DFT results

Na-Pd-Tl compound NaPdTl (Fmmm); r²SCAN; V/N 21.7 A^3/atom
CoMnPN3 (Cc); r2SCAN+rVV10; V/N 10.5 A^3/atom
Y2NiBC2 (P4/nmm); r²SCAN; V/N 13.6 A^3/atom
Sc2CrBe3 (R-3m); r²SCAN; V/N 14.2 A^3/atom